According to HSE06, Ga on Hf's site next to N on O's site in HfZrO4 (Pc) (polar orthorhombic phase, Hf and Zr in alternate (001) planes, charge +1, spin 1/2, on the O site with 2 Hf and 1 Zr at a mean 2.11 Å, about C1 symmetry, nucleus: Zr with 7 O at 2.04 to 2.31 Å, 3.08 Å from the atom with the most spin) (remark: the isotropic part lacks core polarization) has a Zr-91 spin-dipolar hyperfine constant A_dip (A∥ = A_iso + 2A_dip) of -2.75 MHz.
At the r2SCAN+rVV10 level, SiMe3(NMe2) adsorbed on hydroxylated α-Al2O3(1-102), with 4.1 terminal OH and 4.1 bridging OH per nm² (associative (non-dissociative) adsorption at 0.82 nm⁻²) shows an adsorbate charge state from Bader charge analysis (net charge, electron gain negative) of 0.04 e and a change in vacuum level on adsorption of -0.20 eV.
At the r2SCAN level, an In vacancy near the In-terminated InP(001)/Al2O3 interface (9.4 Å into the InP from interface 2, the lower cation-terminated (001) face of InP against Al2O3, at a site bonded to 4 P, Fermi level at the VBM of InP, against tetragonal In) (remark: one site in one model; the defect moves or rebonds away from this site; not checked against measurements) shows a defect formation energy E_f for q = +1 of 2.86 eV, a defect formation energy E_f for q = 0 of 3.77 eV and a defect formation energy E_f for q = -1 of 4.79 eV.
According to r2SCAN ΔSCF on r2SCAN+rVV10 geometries, an O atom (bonded to H and O, and to Hf of the surface; donating an H bond to F) of intact adsorbed H2O2 on fluorinated monoclinic HfO2(-111) with a surface F density of 18.3 × 10¹⁴ cm⁻² (θ = 0.76 nm⁻²) (remark: not checked against measurements; the surface is metastable, as it has a lower form; a bond of the surface opens) has an initial-state O 1s core-level shift vs. O bonded to H and O in gas-phase H2O2 of 2.75 eV.
At the r2SCAN level, the complex formed by Si-site Mg and interstitial F in 4H-SiC (4H polytype, charge +1, C1 but nearly Cs symmetry, local vibrational mode: the 5th highest of 5, mostly of atoms other than the defect's F and Mg, in a phonon gap) (remark: its lab check passed, but had no case like this; the ground state's spin is unsure) shows a harmonic frequency ω of 644 1/cm.
According to PBEsol on HSE06 geometries, an O vacancy with added N (charge 0; spin moment 1 μB; 5.2 Å into the amorphous Al2O3 from the interface; nearest its centre are N at 0.0 Å, Al at 1.8 Å and Al at 1.9 Å) in a stack of amorphous Al2O3 on amorphous InGa3Zn2O8 (remark: atoms' shifts narrowly missed their lab check; one small model of the interface; includes a wider rearrangement of the stack) has a change in initial-state Al 2p binding energy caused by the defect at one atom 1.8 Å from its centre of -0.72 eV, a change in initial-state Al 2p binding energy caused by the defect at one atom 1.9 Å from its centre of -0.54 eV, a change in initial-state Al 2p binding energy caused by the defect at one atom 2.0 Å from its centre of -0.34 eV, an initial-state O 1s core-level shift (CLS) in binding energy due to the defect for a single atom at 2.6 Å from its centre (lower in value of 2 inequivalent sites there) of -0.23 eV, a defect-induced initial-state O 1s binding-energy shift for one atom 2.6 Å from the defect center (higher-valued of 2 site types at that distance) of 0.02 eV and an initial-state O 1s core-level shift (CLS) in binding energy due to the defect for a single atom at 2.7 Å from its centre (lower in value of 2 inequivalent sites there) of -0.43 eV.
At the r2SCAN+rVV10 level, a loss peak (mostly the O-H stretch of hydrogen-bonded OH bonded to Si) in the infrared difference spectrum (after less before, reacting groups only, field normal to the surface, 20 cm-1 line width) of the step Hf-O-H* + Hf(NMe2)4 → Hf-O-Hf(NMe2)3* + HNMe2 (earlier: HfCl4 binds at O-H and loses Cl as HCl, then H2O replaces the grafted group's Cl with OH, releasing HCl (three times)) on α-cristobalite SiO2(101) surface with 4.9 single silanol groups per nm² (1.6 nm² per periodic cell) (remark: such values missed their lab check in r2SCAN+rVV10; the product may have lower forms) shows a harmonic frequency ω of 3357 1/cm.
At the PW6B95-D3(BJ)//ωB97X-D3(BJ) level, the gas-phase protolysis Ru(CH3)Cp(CO)2 + N2H4 → Ru(NH2NH)(CH3)(CO)2 + CpH (remark: the same calculation in ωB97M-V missed its lab check on activation energies; the saddle lies below the separated products) shows a ΔH‡ (298 K, singlet path, vs. separated reactants) of 104.5 kJ mol⁻¹.
According to RPBE//rev-vdW-DF2, the reaction MoOCl4(g) + 4/3 Al(CH3)3(g) → Mo(s) + 4/3 AlCl3(g) + CO(g) + 3/2 H2(g) + 3 CH3(g) (remark: this method missed its lab check, putting depositions too far uphill) has a reaction energy (electronic) of 3.85 eV, a ΔrG at 200 °C, pi = 1 bar for every gas of 0.51 eV, a ΔrG at 300 °C, pi = 1 bar for every gas of -0.07 eV and a ΔrG at 400 °C, pi = 1 bar for every gas of -0.65 eV.
At the r2SCAN level, an O atom (bonded to 2 In and 2 Zn at 1.97 to 2.27 Å) in amorphous InZnO_x (In/Zn = 5/1) (pristine, quenched model 3) (remark: such values missed their lab check; a learned potential made the glass) shows a C_Q (e²qQ/h) of ¹⁷O of -2.58 MHz and a ηQ of 0.19.
According to r2SCAN on HSE06 geometries, the complex formed by Ga-site Ca and Ga-site Cd in wurtzite GaN (charge -1, spin 1/2, about Cs symmetry, nucleus: N with 4 Ga at 1.93 to 1.96 Å, 2.91 Å from the atom with the most spin, mean of 2 alike) has a quadrupolar coupling constant CQ for nitrogen-14 of 0.31 MHz and a Voronoi atomic spin population ρ of 0.040 electrons.
According to r2SCAN ΔSCF on r2SCAN+rVV10 geometries, a C atom (in C2H5Zn; bonded to 3 H and C) of reacted ZnEt2 (split into C2H5Zn (on F) and C2H5 (on Al)) on (0001) surface of AlN with three fluorine atoms for every four outermost aluminum atoms (θ = 1.00 nm⁻²) (remark: its lab check passed, but had no case like this; the slab has an unscreened polarization field; the slab's own field lowers the top's lines by roughly 0.55 eV against the substrate's; other products may be lower) has a C 1s BE (vs. E_vac of the adsorbate-free surface, one-point calibration to experiment) of 289.41 eV.
According to RPBE//rev-vdW-DF2, Al-terminated NiAl(100) with an adlayer of P atoms (slab cell with a surface area of 1.0 nm²) (remark: not checked against measurements) has an adsorbate formation energy averaged over the layer, 14.1 nm⁻², with chemical potentials set by PH3(g) and H2(g) of -0.26 eV.
At the HSE06 level, the complex formed by S at a substitutional site and Zn at a substitutional site in diamond cubic Si (charge +1, spin 1/2, about Cs symmetry, nucleus: Si with 4 Si at 2.36 to 2.37 Å, 3.83 Å from the atom with the most spin, mean of 2 alike) (remark: probably depends on the cell's size; the isotropic part lacks core polarization) shows a smallest-magnitude principal value of the ²⁹Si hyperfine tensor of -3.70 MHz, a ²⁹Si hyperfine parameter A2 (principal values ordered by magnitude) of -4.27 MHz and a ²⁹Si HF tensor principal value Aii (largest in magnitude) of -17.6 MHz.
At the rev-vdW-DF2//r2SCAN+rVV10 level, the etch step *AsH2 + *AsH → *As + AsH3(g) (AsH3 forming from AsH2 and a neighbouring AsH; once the site has reacted with 3 HBr) on clean GaAs(110) surface (A_cell = 1.35 nm²) (remark: not checked against measurements; the initial surface may have a lower form; the product's form varies between like surfaces) shows an Ea,rev (from adsorbed products) of 0.17 eV.
At the HSE06-D3(BJ)//r2SCAN+rVV10 level, the ligand transfer F* + SiHCl(CH3)2 → H* + SiFCl(CH3)2, which hands H to a top La atom (originally bonded to 9 F) on (0001)-oriented LaF3 surface (1.33 nm² slab cell) (remark: not checked against measurements; a ligand lies under the surface in that form) shows an energy of the separated products relative to the separated reactants, in the most stable surface configuration found of 0.73 eV.